orthorhombic N2PbTi (Ima2, orthorhombic) by DFT (PBE) (remark: doubtful: the k-points may have missed a band edge, or a crossing of bands) → CBM effective mass 0.45 m₀
Ga3AlP2Sb2 (Cm) by DFT (r2SCAN) → CBM effective mass 0.12 m₀
orthorhombic O4SiSn (Pmn21, orthorhombic) by DFT (r2SCAN) → CBM effective mass 0.32 m₀
monoclinic Al3As2Ga3P4 (Cm, monoclinic), 2:2 superlattice by MS2 → CBM effective mass 0.35 m₀
monoclinic CdHgSe2Te2Zn2 (Pm, monoclinic), 1:1 superlattice by DFT (r2SCAN) → CBM effective mass 0.07 m₀
orthorhombic AgBiCs2 (Cmcm, orthorhombic) by DFT (PBE) → CBM effective mass 0.19 m₀
trigonal CdMgS2Se2Zn2 (P3m1, trigonal), 2:2 superlattice by PBE+D3(BJ) → CBM effective mass 0.14 m₀
ScGaIn2O6 (P-3m1), 2 + 2 superlattice by DFT (PBEsol) → CBM effective mass 0.26 m₀
trigonal InN2Sc (P3m1, trigonal), 3:3 superlattice by revPBE → CBM effective mass 0.20 m₀
HfSn3S8 (Cm) by PBE+D3(BJ) (remark: doubtful: the gap is so narrow that the bands may be inverted) → CBM effective mass 0.50 m₀
rhombohedral GaIn2N4Sc (R-3m, rhombohedral) by DFT (PBEsol) → CBM effective mass 0.29 m₀
tetragonal Li3PS2Se2 (P-42m, tetragonal), 2:2 superlattice by mBJ → CBM effective mass 1.45 m₀
cubic BaHf2O6Sr (Fm-3m, cubic) by DFT (PBEsol) → CBM effective mass 0.46 m₀
tetragonal Hf2O8TiZr (P-4m2, tetragonal), 2:2 superlattice by GLLB-SC → CBM effective mass 1.85 m₀
A-type O3Sc2 by DFT (PBE) → CBM effective mass 0.95 m₀
CsMgBr3 (P63/mmc) by DFT (PBEsol) → CBM effective mass 0.29 m₀
hexagonal LiSScSe (P-6m2, hexagonal), 3:3 superlattice by DFT (PBE) (remark: doubtful: differences from other cells or methods may come from unequal k-meshes, smearings or other settings) → CBM effective mass 1.07 m₀
monoclinic AlAs3GaIn (Pc, monoclinic), 2:2 superlattice by DFT (PBEsol) → CBM effective mass 0.03 m₀
LiBiSn2O6 (R3) by DFT-LDA → CBM effective mass 0.95 m₀
SrS2 (I4/mmm) by DFT (PBEsol) → CBM effective mass 0.91 m₀
SiO2 (Fd-3m) by DFT (PBEsol) → CBM effective mass 0.59 m₀ [experiment: SiO2 (amorphous): electron mass = 0.5 m_e (film, tunnelling effective mass, thermally grown thin oxide, Fowler-Nordheim tunnelling)]
RbSnBr3 (Pm-3m) by PBE+D3(BJ) → CBM effective mass 0.08 m₀
Sc2InN3 (P3m1) by DFT (PBE) → CBM effective mass 0.27 m₀
orthorhombic AlAsGaInP2 (Pmm2, orthorhombic), 2:2 superlattice by DFT (PBE) → CBM effective mass 0.08 m₀
triclinic As4PdPt (P-1, triclinic), 1:1 superlattice by DFT (PBE) (remark: doubtful: the k-points may have missed a band edge, or a crossing of bands) → CBM effective mass 0.22 m₀
Ba2TeSe (P4/mmm), 1 + 1 superlattice by DFT (PBE) (remark: doubtful) → CBM effective mass 0.38 m₀
AlSb (F-43m) by RPBE+D3(BJ) → CBM effective mass 0.17 m₀ [experiment: electron mass = 0.29 m_e (zincblende, conductivity)]
Pb2Sn2S2TeSe (Pm), 2 + 2 superlattice by DFT (PBE) (remark: doubtful) → CBM effective mass 0.43 m₀
Zn2SeTe (P-4m2) by PBE+D3(BJ) → CBM effective mass 0.08 m₀
monoclinic Cd3S2SeTeZn (Pm, monoclinic), 1:1 superlattice by WC → CBM effective mass 0.09 m₀
orthorhombic GeS2 (Ibam, orthorhombic) by DFT-LDA → CBM effective mass 0.52 m₀
3R-MoSSe by LAK → CBM effective mass 0.60 m₀